formula  space group  theory  calculated least direct gap [eV]  observed
Rb2HgGePo4  I-42m  r2SCAN+rVV10  0.45  -
Mn2FeCl6  P4_2/mnm, no. 136  r2SCAN+U+rVV10  3.25  -
Rb3AuGe4  Pmmn, no. 59  HSE06  1.52  -
CsICl2  R-3m, no. 166  HSE06  3.58  -
FeSbTe  P2_1/c, no. 14  HSE06  1.07  -
Cs6O2IBr  P-6m2, no. 187  r2SCAN+rVV10  2.21  -
chalcopyrite CuGaSe2  -  r2SCAN+rVV10  0.60  band gap = 1.73 eV (chalcopyrite, low temperature)
Rb2NiP2  Pmma  HSE06  1.79  -
LaMoO4Br  Pc, no. 7  HSE06  3.11  -
delafossite AgTaN2  R-3m, no. 166  HSE06  2.14  -
RbLi3GeO4  P-1, no. 2  HSE06  5.53  -
zinc-blende MnS  -  r2SCAN+rVV10  2.10  -